## α-titanium [P63/mmc, No. 194], at 2 GPa
AM05 results
remark: doubtful: it includes the strain energy of another functional's geometry
enthalpy relative to the P6/mmm phase: 17.94 meV atom⁻¹